DFT results

crystal & system & theory & remark & result \\
\hline
amorphous AlOF & reaction Al* + 3 F* + 2 SiBr4(g) → Al vacancy + AlFBr2(g) + 2 SiFBr3(g) at a top Al atom (originally bonded to 4 F and 2 O), in a rebuilt form of the surface, 1.39 nm² cell & RPBE//r²SCAN+rVV10 & r2SCAN+rVV10 missed its lab check on which materials etch; one site of one small amorphous model & overall reaction energy per atom removed 2.52 eV \\
gaseous Hf(cyclo[NSiH2NHSiH2])(MeCp)(CH3)2 & - & ωB97X-D3(BJ) & - & dipole moment 1.73 D \\
a-SiO$_{2}$ slab with 4.1 surface OH per nm² & (dimethylamino)trimethylsilane adsorbed, 1.45 nm² cell, gas at 10 Pa & transition-state theory on r²SCAN+rVV10 & not checked against measurements; one patch of a glass that a learned potential made; the slab has a lower form & log10 of the equilibrium fractional coverage by the intact molecule, ignoring reactions (250 °C) -4.5 \\
gas-phase reaction [ZnH(SMe)]2 → 2 ZnH(SMe) & - & ωB97M(2)//PBE0-D3(BJ) & not checked against measurements & dissociation enthalpy at 298 K 116.1 kJ/mol \\